Computed values

1. BaSnO3 (barium stannate) (Pm-3m), mode I cleavage on (110), cubic perovskite, one atomic plane's atoms partitioned between the two cleaved sides, outermost O on each side: r²SCAN+rVV10 on r²SCAN geometries (remark: not checked against measurements; this cut was chosen for its relaxed work, and a flat one may break fewer bonds) rigid decohesion energy (sum over both surfaces, no relaxation) 4.45 J m-2, peak cohesive stress in unrelaxed cleavage, approximated by the stress at r2SCAN's peak-stress opening 27.4 GPa
2. C (carbon) (Fd-3m), mode I cleavage on (310), faces terminated by complementary parts of a single atomic layer: r²SCAN+rVV10 on r²SCAN geometries (remark: not checked against measurements; this cut was chosen for its relaxed work, and a flat one may break fewer bonds) rigid decohesion energy (sum over both surfaces, no relaxation) 17.70 J m-2, peak cohesive stress in unrelaxed cleavage, approximated by the stress at r2SCAN's peak-stress opening 192.3 GPa